Simulation summary

tetragonal LiSr$_{2}$FeN$_{2}$ [P4$_{2}$/mmc]
functional: HSE06
computed E$_{gap}$: 0.00 eV